DFT results

1. Bi3Ba5O (011) surface (space group Fmmm): r²SCAN surface energy 0.44 J/m²